First-principles data

## Ga₂BiAs (P4̄m2, tetragonal)
r²SCAN+rVV10 results
density: 6.57 g/cm³
energy above competing phases: 68 meV/atom
cohesive energy: 3.07 eV/atom
states at Fermi level: 0.01 per eV per atom

## Li2Tl2GeTe4 (Fmm2)
r²SCAN+rVV10 results
remark: without LO-TO splitting
highest zone-center phonon frequency: 377 cm⁻¹

## CuHg2AlS4 (I-42m)
hybrid DFT (HSE06) results
calculated least direct gap: 1.44 eV

## LiZrIn6 (P4/mmm), (101) surface
DFT (r2SCAN) results
work function: 4.0 eV

## Li4Sn (R-3m)
DFT (PBEsol) results
phonon-limited resistivity at 300 K along the best direction: 26.59 μΩ cm
ratio of the highest to the lowest resistivity by direction: 1.56
phonon-limited resistivity at 77 K by Ziman's formula: 5.21 μΩ cm
rise of the phonon-limited resistivity with temperature at 300 K: 0.370 % per K
Drude lifetime of the electrons at 300 K: 10.6 fs
plasma energy in PBEsol: 3.91 eV

## ThRe₂Si₂ (Imma, orthorhombic)
phonons alone in r²SCAN, at 300 K results
mean free path of electrons at 300 K in r2SCAN: 5.4 nm

## Mg2GeSiN4 (Pmn21)
DFT (r2SCAN) results
remark: or more
hole mass in the heaviest direction: 50 mₑ

## Cs₂Ag₂ZrSe₄ (C222, orthorhombic)
r²SCAN+rVV10 results
formation energy: -1.2 eV per atom